Li3AuS2 (Ibam, #72) by HSE06 => theoretical band gap 2.81 eV
BaZn3(BO3)2F2 (P-3) by HSE06 => theoretical band gap 5.68 eV
ZrPdAuZn (F-43m, #216) by r²SCAN => theoretical band gap 0.00 eV
NiPd4AlP (P4/mmm, #123) by HSE06 => theoretical band gap 0.00 eV
Li3TiV2O6 (P-1, #2) by HSE06 => theoretical band gap 0.94 eV
Li4Cu3Cr3Te2O16 (P1, #1) by r2SCAN+U => theoretical band gap 0.28 eV
BaZnSiO4 (P63) by HSE06 => theoretical band gap 5.47 eV
Ag5PS4Br2 (Amm2) by HSE06 => theoretical band gap 2.44 eV